Calculated properties

crystal & case & method & remark & result \\
\hline
3-hexyne adsorbed on β-Si3N4(0001) with 6.0 NH2 and 6.0 NH per nm² & coverage 0.67 × 10¹⁴ cm⁻², molecular state & RPBE-D3//r²SCAN+rVV10 & not checked against measurements & adsorption energy (negative if bound) -0.56 eV \\
Zr(NMe2)4 adsorbed on α-cristobalite SiO2(101) with 4.9 single silanols per nm² & coverage 0.61 × 10¹⁴ cm⁻², molecular state & ωB97M-V//r²SCAN+rVV10 & the same calculation in r2SCAN+rVV10 missed its lab check; at best metastable, as a reacted form is lower in r2SCAN+rVV10 & adsorption energy (negative if bound) -1.12 eV \\
O$_2$* on O-precovered Ir(111), 9.7 O nm⁻² & simulation cell of 1.03 nm² in the surface plane & optB88-vdW//rev-vdW-DF2 & the same calculation in rev-vdW-DF2 missed its lab check on clean surfaces; the layer rearranges into a higher form than its reference, and a lower one may exist; the search may have missed a lower arrangement of the layer & adsorption energy E$_{ads}$ (negative = bound) -0.48 eV; weakening of adsorption relative to the clean surface (positive if weaker) 1.13 eV \\
N$_2$H$_4$ adsorbed on OH-terminated amorphous Al$_2$O$_3$ (7.2 OH nm⁻²) & coverage 0.90 × 10¹⁴ cm⁻², molecular state & r²SCAN+rVV10 & not checked against measurements; one small patch, and a learned potential made the glass; the surface is metastable, as it has a lower form & adsorption energy (negative if bound) -1.51 eV \\